Computed values

CoMgC (P3m1) by r2SCAN → density 3.86 g/cm³, energy above competing phases 61 meV/atom, cohesive energy 4.62 eV/atom, states at Fermi level 0.46 per eV per atom
CoMoMg (Pc) by r2SCAN → density 6.11 g/cm³, energy above competing phases 66 meV/atom, cohesive energy 3.96 eV/atom, states at Fermi level 0.57 per eV per atom
Th2MnCoC2H2 (P42/mnm) by r2SCAN → density 9.65 g/cm³, cohesive energy 5.32 eV/atom, states at Fermi level 0.249 per eV per atom
MnRh3Sb4 (P2/m) by r²SCAN+rVV10 → density 8.90 g/cm³, energy above competing phases 64 meV/atom, states at Fermi level 0.25 per eV per atom
HfAl2N3 (P3m1) by r2SCAN → density 6.96 g/cm³, cohesive energy 6.32 eV/atom, states at Fermi level 0.034 per eV per atom
Fe4Be21B3 (R-3m) by r2SCAN → density 3.43 g/cm³, energy above competing phases 28 meV/atom, states at Fermi level 0.17 per eV per atom
Sn6Ag3As (P4/nmm), NM calculation by r2SCAN → density 7.26 g/cm³, cohesive energy 3.02 eV/atom, states at Fermi level 0.393 per eV per atom
CaCo2P2 (I4/mmm) by r2SCAN → density 5.19 g/cm³, energy above competing phases -42 meV/atom, cohesive energy 4.52 eV/atom, states at Fermi level 0.44 per eV per atom
Mn3TiHfSiH3 (P63mc) by PBEsol → density 8.03 g/cm³, energy above competing phases 64 meV/atom, states at Fermi level 0.45 per eV per atom
Fe2Be15B2 (R-3m) by r2SCAN → density 3.08 g/cm³, energy above competing phases 19 meV/atom, cohesive energy 4.21 eV/atom, states at Fermi level 0.06 per eV per atom
Mg3CuSbF5 (P21) by r²SCAN+rVV10 → density 4.42 g/cm³, energy above competing phases 62 meV/atom, cohesive energy 4.57 eV/atom, states at Fermi level 0.06 per eV per atom
In2Co2Si3 (R-3m) by r2SCAN → density 6.39 g/cm³, energy above competing phases 171 meV/atom, cohesive energy 4.17 eV/atom, states at Fermi level 0.39 per eV per atom